compound, space group, case, theory, remark, result
Ba2CuS3, "Immm, #71", -, PBEsol+DMFT, -, maximum PM-phase persistent d-shell moment 0.034 μ_B; largest unscreened (instantaneous) d-shell local moment 0.475 μ_B; quasi-particle mass in units of the bare band mass 1.016
Hf2MoPt, "P4/mmm, #123", -, GGA-PBEsol, -, average volume per atom 17.6 Å³/atom
ordered Mg0.25Cd0.75Se0.25Te0.75, "Pmm2, #25", [010] axis strained uniaxially by -2%, HSE06, -, computed smallest valence-to-conduction band gap at the same k-point 1.646 eV
Zr4CN3, R-3m, at 9 GPa, LDA, -, DOS within ~0.2 eV of E_F 0.281 states/eV per atom
SrLaAuSTe2, "Cmcm, #63", -, GGA-PBEsol, -, lowest q = 0 optical phonon frequency ν_opt (minus sign if imaginary) 29.65 1/cm
FrScSe2, "R-3m, #166", fixed FrLuSe2 cell, r²SCAN, -, total (electronic + ionic) dielectric constant 17.3
KAgHfF6, "P312, #149", -, r²SCAN, without LO-TO splitting, top zone-centre optical mode 577 1/cm
HgBe4STe4, "R3m, #160", -, PET-MAD-S 1.6 (machine-learned potential), -, G_Hill 29.15 GPa; Young's modulus E in the Hill approximation 74.06 GPa; second-order elastic constant C11 85.55 GPa; second-order elastic constant C12 33.27 GPa; second-order elastic constant C13 31.14 GPa; second-order elastic constant C33 127.9 GPa
SrPdH6, "R-3m, #166", [0001] axis strained uniaxially by -1.5%, WC, -, strain energy 0.354 meV atom⁻¹; tension-positive uniaxial stress -0.811 GPa
Hf2RuAu, "Fm-3m, #225", -, optB88-vdW, -, lowest q = 0 optical phonon frequency ν_opt (minus sign if imaginary) 63.80 1/cm
ordered In0.6Al0.4P0.2Sb0.8, "R3m, #160", ε_biax = +1% in the (0001) plane, r²SCAN, -, strain energy 2.086 meV atom⁻¹; mean in-plane stress (negative in compression) 1.065 GPa
ZrAlSe, "P4/nmm, #129", fixed ZrGaSe cell, r2SCAN+rVV10, -, computed energy band gap 0.00 eV
SrMg2Y, Fm-3m, -, PET-OMat-S (machine-learned potential), -, bulk modulus B_0 28 GPa
RbKZnO2, "I4mm, #107", -, HSE06+BSE, -, binding energy of the lowest Q = 0 exciton 1.415 eV
Ag3Al5, "P-6m2, #187", -, GGA-PBEsol, -, second-order elastic constant C44 25.04 GPa; Poisson's ratio from the Hill-averaged bulk and shear moduli 0.328; longitudinal acoustic velocity (polycrystalline average) 5.010 km s⁻¹; polycrystalline transverse sound velocity 2.536 km s⁻¹; elastic Debye temperature θ_D 333.8 K
Sc6Ga2O, Fm-3m, -, SCAN, doubtful: it includes the strain energy of another functional's geometry, ΔH_f -1.06 eV/atom
zinc-blende Sn0.5Ge0.5, -, -, SOGGA, -, computed energy band gap 0.00 eV
XA-type Fe2CoSi, -, ε_biax = -0.75% in the (001) plane, HISS, "doubtful: the cells may be in different spin or electronic states, so their differences needn't come from the stated change; without LO-TO splitting", top zone-centre optical mode 350 1/cm
TiCoGe, "P-62m, #189", ε_biax = +3.6% in the (0001) plane, rVV10, -, average volume per atom 14.4 Å³/atom
LaRh2NiB, "P4/mmm, #123", -, WC, -, DOS within ~0.4 eV of E_F 0.242 states/eV per atom
TiMnAl2, "P4/mmm, #123", -, HSE06, doubtful, average volume per atom 15.7 Å³/atom
Cu3AuF8, C2/m, -, r2SCAN+rVV10, not the ground state, max. atomic spin moment m_s 0.781 μ_B; enthalpy of mixing ΔH_mix from the Cmce end members AuF2 and CuF2 7.686 meV atom⁻¹
InB3N4, "Cm, #8", ε_biax = +0.5% in the (001) plane, AM05, -, computed smallest valence-to-conduction band gap at the same k-point 0.675 eV
1T-PtS2, -, ε_biax = -1.5% in the (10-10) plane, HSE06+D3, -, computed smallest valence-to-conduction band gap at the same k-point 1.662 eV